{"compound": "HgO", "space_group": "Pm-3m", "experiment": "HgO (Pnma): formation enthalpy = -90.7 kJ/mol, or -0.47 eV/atom (298.15 K, red form)", "method": "r2SCAN+rVV10", "E_f [eV atom⁻¹]": -0.01}
{"compound": "Sr2NiOsO6", "space_group": "P21/c, monoclinic", "method": "r2SCAN", "E_f [eV atom⁻¹]": -2.08}